DFT results

| formula | functional | remark | result |
|---|---|---|---|
| HfGe on BeTe(001) | r²SCAN | - | specific interfacial energy 1.07 J m⁻² |
| TaGe2 on a Ge (110) substrate | r²SCAN | - | specific interfacial energy 1.04 J m⁻² |
| tetragonal FePt (001) on top of orthorhombic As2O5 (100) | r2SCAN+rVV10 with HSE06 band edges | this method failed a lab check: a barrier's change between two metals on one substrate | electron barrier height 0.52 eV; hole barrier height 3.26 eV |
| rhombohedral Sb (0001)/orthorhombic SiSe2 (100) interface | r2SCAN+rVV10 | - | shortest interfacial contact distance 3.64 Å; interface dipole 0.16 eV |
| Re3B on an AlN (10-10) substrate | r²SCAN | - | specific interfacial energy 3.17 J m⁻² |
| tetragonal CaGeN2 (101)/orthorhombic BaCO3 (100) interface | r2SCAN+rVV10 | - | work of separation 1.26 J m⁻²; shortest interfacial contact distance 2.32 Å; interface dipole -0.90 eV |
| cubic GaAs (110)/cubic Li3NbO4 (110) | r2SCAN+rVV10 with HSE06 band edges | - | valence band discontinuity ΔEv (positive if higher in the film) 3.25 eV; conduction band discontinuity ΔEc (positive if higher in the film) -0.93 eV |
| LaGa2 on a Si (001) substrate | r2SCAN with HSE06 band edges | this method failed its lab check | electron barrier height 0.32 eV; hole barrier height 0.80 eV |
| SiO2 (001) [P41212]/cubic HfN (100) interface | r2SCAN+rVV10 | an idealized interface; this method failed its lab check | high-frequency (clamped-ion) inverse interface capacitance 3.4 m²/F; ΔEOT (frozen ions) 1.2 Å |
| tetragonal BaTiO3 (100)/rhombohedral MgAl2Se4 (0001) | r2SCAN+rVV10 with HSE06 band edges | - | valence band discontinuity ΔEv (positive if higher in the film) -1.77 eV; conduction band discontinuity ΔEc (positive if higher in the film) -0.45 eV |
| cubic ZrO2 (111)/hexagonal Co (0001) interface | r2SCAN+rVV10 | it rests on a soft mode; an idealized interface; this method failed its lab check | inverse interfacial capacitance density including ionic relaxation -1.5 m²/F; ΔEOT (relaxed ions) -0.5 Å |
| Zr2Si on an AlGaN2 (10-10) substrate | r2SCAN with HSE06 band edges | this method failed its lab check | electron barrier height 1.51 eV; hole barrier height 2.67 eV |